Calculated properties

Task: estimate the r2SCAN result for Ba2NbSnO6 (P4/mmm).
Answer: cell volume per atom 14.1 Å^3/atom

Q: What does PBEsol give for Hf1 Si4 V1 W2 (Pmm2, no. 25)?
A: The formation energy from the elements is -0.25 eV per atom.

Task: estimate the LDA result for Nb1 S3 Se3 Sn2 (P3m1, no. 156) (-1.5% biaxial strain in the (0001) plane) (remark: doubtful: it includes the strain energy of another functional's geometry).
Answer: E_strained − E_unstrained 0.868 meV per atom

Task: estimate the PBE+D3(BJ) result for Mo4 Se5 Te3 (Pm, no. 6) (-1.5% biaxial strain in the (001) plane).
Answer: lowest zone-center optical phonon frequency (negative if imaginary) 29.92 1/cm